When a pair made of As at the Si position and F at the C position (AsSi–FC) in 4H-SiC (space group P63mc, No. 186) (4H polytype, charge +1, spin 1/2, on the hexagonal site of Si and the quasi-cubic site of C, about C1 symmetry, nucleus: Si with 4 C at 1.88 to 1.90 Å, 2.96 Å from the atom with the most spin) is calculated with PBEsol on HSE06 geometries (remark: the isotropic part lacks core polarization), the A_iso(²⁹Si) is -22.9 MHz and the axial component b of the ²⁹Si hyperfine tensor (A∥ = a + 2b) is -1.61 MHz.